Ta<sub>3</sub>Ni (No. 123); DFT-r2SCAN; mass density 15.46 g/cm^3; ⟨d<sub>NN</sub>⟩ 2.739 angstrom; unit cell dimension a 3.240 angstrom; cell length c 6.153 angstrom; mean bond length between the Ni site and its 14 nearest neighbours 2.918 angstrom
Cd<sub>2</sub>SnSe<sub>2</sub>S<sub>2</sub> (No. 42); DFT-r2SCAN; mass density 4.732 g/cm^3; ⟨d<sub>NN</sub>⟩ 2.490 angstrom; unit cell dimension a 8.404 angstrom; b 8.604 angstrom; cell length c 10.98 angstrom; mean separation ⟨d⟩ between selenium and its 3 closest neighbors 2.619 angstrom
anatase-type SnO2 (I41/amd); DFT-r2SCAN; mass density 6.102 g/cm^3; ⟨d<sub>NN</sub>⟩ 2.058 angstrom; unit cell dimension a 4.005 angstrom; cell length c 10.23 angstrom; mean bond length between the Sn site and its 6 nearest neighbours 2.066 angstrom; vs measured: SnO2 (phase not stated): density = 6950 kg/m³ (tetragonal)
Cu2CdSiSe2Te2 (Fmm2); DFT-r2SCAN; mass density 5.622 g/cm^3; ⟨d<sub>NN</sub>⟩ 2.455 angstrom; unit cell dimension a 8.386 angstrom; b 8.458 angstrom; cell length c 11.34 angstrom; mean bond length between the Cd site and its 4 nearest neighbours 2.761 angstrom
LaPrPt<sub>10</sub> (No. 71); DFT-PBEsol; mass density 17.05 g/cm^3; ⟨d<sub>NN</sub>⟩ 2.741 angstrom; unit cell dimension a 5.356 angstrom; b 8.753 angstrom; cell length c 9.268 angstrom; mean separation ⟨d⟩ between praseodymium and its 18 closest neighbors 3.331 angstrom
IrAlCu6 (P4/mmm); DFT-r2SCAN; mass density 10.25 g/cm^3; ⟨d<sub>NN</sub>⟩ 2.534 angstrom; unit cell dimension a 3.777 angstrom; cell length c 6.817 angstrom; mean bond length between the Al site and its 12 nearest neighbours 2.572 angstrom
Cu<sub>6</sub>Zn<sub>2</sub>N (No. 123); DFT-r2SCAN; mass density 8.170 g/cm^3; ⟨d<sub>NN</sub>⟩ 2.208 angstrom; unit cell dimension a 3.727 angstrom; cell length c 7.698 angstrom; average distance from the Cu site to its first coordination shell 2.453 angstrom
TiGaAl (No. 129); DFT-r2SCAN; mass density 4.993 g/cm^3; ⟨d<sub>NN</sub>⟩ 2.617 angstrom; unit cell dimension a 3.762 angstrom; cell length c 6.797 angstrom; mean bond length between the Ti site and its 9 nearest neighbours 2.775 angstrom
TiGe (No. 62); DFT-r2SCAN; mass density 6.275 g/cm^3; ⟨d<sub>NN</sub>⟩ 2.569 angstrom; unit cell dimension a 6.688 angstrom; b 3.736 angstrom; cell length c 5.105 angstrom; mean bond length between the Ge site and its 9 nearest neighbours 2.657 angstrom; vs measured: TiGe (orthorhombic, Pmm2): density = 5.86 g/cm³
Cs2CaCd2Te4 (C2/m); DFT-r2SCAN; mass density 4.947 g/cm^3; ⟨d<sub>NN</sub>⟩ 3.100 angstrom; unit cell dimension a 17.53 angstrom; b 4.656 angstrom; cell length c 9.014 angstrom; β (conventional cell) 108.2 deg
Zn2Sn2S3Se (Cm); DFT-PBEsol; mass density 4.574 g/cm^3; ⟨d<sub>NN</sub>⟩ 2.396 angstrom; unit cell dimension a 16.10 angstrom; b 3.838 angstrom; cell length c 6.593 angstrom; β (conventional cell) 104.5 deg
SnMgSe<sub>2</sub> (No. 186); r2SCAN+rVV10; mass density 4.439 g/cm^3; ⟨d<sub>NN</sub>⟩ 2.632 angstrom; unit cell dimension a 4.115 angstrom; cell length c 15.36 angstrom; mean bond length between the Mg site and its 3 nearest neighbours 2.539 angstrom